| crystal | system | theory | remark | result |
|---|---|---|---|---|
| an O vacancy with added F near the interface of amorphous HfO2 on amorphous SiO2 | 1.5 Å into the amorphous SiO2 from interface 1 | DFT-HSE06 | one site in one model; not checked against measurements | binding energy (positive if bound) relative to a free F atom (charge +1 before and after) 6.74 eV; binding energy (positive if bound) relative to a free F atom (charge 0 before and after) 4.85 eV; binding energy (positive if bound) relative to a free F atom (Fermi level at the VBM of amorphous HfO2) 2.85 eV; binding energy (positive if bound) relative to a free F atom (Fermi level at mid-gap of amorphous HfO2) 5.62 eV; binding energy (positive if bound) relative to a free F atom (Fermi level at the CBM of amorphous HfO2) 5.74 eV |
| N replacing O, plus added F, near the interface of an amorphous Al2O3 layer on amorphous InGaZnO4 | 6.5 Å into the amorphous InGaZnO4 from interface 1 | HISS | one site in one model; includes a wider rearrangement of the stack; a lower state of another sort isn't counted; an unsure charge correction; its depth differs with its charge; not checked against measurements | binding energy (positive if bound) relative to a free F atom (charge +5 before and after) 3.08 eV; binding energy (positive if bound) relative to a free F atom (Fermi level at mid-gap of amorphous InGaZnO4) 3.95 eV |